First-principles data

Formula & Symmetry & Case & measured & Functional & Remark & Result \\
\hline
IrInBi & F-43m & - & - & PW91 & - & average DOS within approximately ±0.2 eV of the Fermi level 0.454 states/eV per atom; Fermi velocity averaged over the Fermi surface 6.957 10⁵ m/s \\
ordered GaP₀.₇₅As₀.₂₅ & Amm2 & neutral Ga vacancy (next to 4 P), pure-element reservoirs, 32-atom supercell & - & WC & doubtful: it includes the strain energy of another functional's geometry & formation enthalpy 4.3 eV \\
SiGeS₄O₁₂ & P1̄ & - & - & PBE & - & mean atomic volume 13 Å³/atom \\
In₃AsSb₂(010) slab & Imm2 & film thickness 20.3 Å & - & PBEsol & - & surface energy γ 0.5 J/m² \\
Zr₂Ti₂VN₅ & Imm2 & - & - & PET-OMat-S (machine-learned potential) & - & compression modulus 241 GPa \\
ditantalum silicide & I4/mcm & neutral N interstitial defect, Ta-rich limit, 24-atom supercell & - & r2SCAN & - & formation enthalpy -0.2 eV \\
ScIn₃O₆ & Pc & - & - & PBE & - & ΔHf -2.0 eV/atom \\
vanadium disulfide & P3̄m1 & isolated sheet, 2-layer-thick film & - & PBEsol & - & calculated band-gap energy 0.0 eV \\
Ni₂MnFe(110) slab & P4/mmm & film thickness 3.7 Å & - & PBE & doubtful & surface energy γ 2.0 J/m² \\
Ag10P2S8ICl3 & Cm & - & - & PET-MAD-S 1.6 (machine-learned potential) & - & compression modulus 47 GPa \\
ordered In₀.₇₅Ga₀.₂₅N & P4̄3m & - & - & SevenNet-l3i5+D3(BJ) (machine-learned potential) & - & ΔHf -0.1 eV/atom \\
Sb2S3 & Pnma & - & formation enthalpy = -141.8 kJ/mol (298 K) & SevenNet-0+D3(BJ) (machine-learned potential) & - & ΔHf -0.4 eV/atom \\
Ge₇C & P3m1 & neutral antisite C on the Ge sublattice (site 3 of 7), C-rich limit, 32-atom supercell & - & PBEsol & - & formation enthalpy 2.3 eV \\
STO & R3m & Bi replacing Ti, 1 out of 7 & - & PBE & - & net spin magnetisation per cell 1 μ_B; maximum local spin moment 0.116 μ_B \\
GdPt3 & - & (111) film, about 9 Å thick, with Sc for the outermost Gd & - & PBEsol & - & magnetization M 0.9 μ_B/atom \\
iridium dioxide & P4₂/mnm & - & formation enthalpy = -241.5 kJ/mol, or -0.8343 eV/atom (298 K) & optB88-vdW & - & ΔHf -1.1 eV/atom \\
aluminium tantalate & Pbcn & - & - & PBE & doubtful: it includes the strain energy of another functional's geometry & ΔHf -2.9 eV/atom \\
t-hafnia(100) slab & - & film thickness 3.6 Å & bulk HfO2 (monoclinic, P21/c): band gap = 5.7 eV & PBE & - & calculated band-gap energy 3.9 eV \\
MoV₃O₈ & Cm & - & - & SevenNet-0 (machine-learned potential) & - & Voigt–Reuss–Hill shear modulus 31.28 GPa; E_VRH 86.15 GPa; Poisson's ratio (Hill) 0.377; longitudinal sound speed in the polycrystalline material 6.215 km/s; transverse wave speed cT in a polycrystalline solid 2.759 km/s; elastic Debye temperature θD 397.4 K \\
MgH₄ZnO₄ & - & neutral O vacancy (2-fold site) in a sheet, pure-element reservoirs, 20-atom supercell & - & MACE-MPA-0 (machine-learned potential) & - & formation enthalpy 4.1 eV \\
WTeSe & C2/m & sheet, 1 layer & - & HSE06@PBE & - & ionization potential 4.9 eV \\
NbMoS₂Se₂ & P6̄m2 & In replacing Nb, 1 out of 4 & - & PBE+D3(BJ) & - & average DOS within approximately ±0.4 eV of the Fermi level 0.335 states/eV per atom \\
Y₂AlSi₂ & Immm & - & - & r2SCAN & - & average DOS within approximately ±0.4 eV of the Fermi level 0.403 states/eV per atom \\
SnGe2SeTe2 & Cm & - & - & MACE-MPA-0 (machine-learned potential) & - & compression modulus 26 GPa \\
corundum-type rhodium sesquioxide & - & - & - & MACE-MPA-0 (machine-learned potential) & - & mean atomic volume 11 Å³/atom \\
titanium monosilicide & - & (010)-oriented slab, ~13 Å thick, outermost Ti replaced by Ta & - & LDA (VWN) & - & average DOS within approximately ±0.2 eV of the Fermi level 0.699 states/eV per atom \\
indium(I) bromide & Cmcm & isolated sheet, 2-layer-thick film & - & rev-vdW-DF2 & - & ionization potential 4.6 eV \\
HfZrSi2 & P21/m & (010) surface, 5.7 Å film & - & PBE & - & work function φ 3.8 eV \\
Si₂CGe & R3m & - & - & PBEsol & - & ΔHf 0.3 eV/atom \\
SrCdF₄ & R3̄m & Ag replacing Sr, 1 out of 4 & - & WC & doubtful & energy of substitution 9.3 eV \\
body-centered cubic molybdenum & - & - & - & SCAN & - & average DOS within approximately ±0.2 eV of the Fermi level 0.544 states/eV per atom; Fermi velocity averaged over the Fermi surface 8.678 10⁵ m/s \\
alpha-quartz silicon dioxide(0001) slab & P3₂21 & film thickness 9.1 Å & SiO2 (amorphous): electron affinity = 0.9 eV (298 K) & HSE06@PBE & - & EA 4.2 eV \\